Simulation summary

At the one-shot HSE06 on r2SCAN+rVV10 orbitals and geometries level, an unsupported 6-cation-layer (001) slab cleaved from ferroelectric o-HfO2 (Pca21) (polarization axis c, 1×2 in-plane supercell with 2 OH⁻ bound to the positively poled face and 2 H⁺ to the negatively poled face, 1 Ti replacing Hf per 52 Å² in the latter's outermost cation layer) (remark: not checked against measurements) shows a dopant formation energy with rutile TiO2 as source and monoclinic HfO2 as sink of -0.398 eV per Ti.
According to r2SCAN+rVV10, an unsupported 6-cation-layer (100) slab cleaved from ferroelectric o-ZrO2 (Pca21) (polar axis c, 1×2 cell, bare, doped with 1 Ti for Zr per 51 Å² cell, dopants in the middle layers) (remark: not checked against measurements; includes the doped film's leaving its phase) has a dopant formation energy with rutile TiO2 as source and monoclinic ZrO2 as sink of -0.154 eV per Ti and an absolute change on doping in the vacuum-level difference between the two faces of 0.06 eV.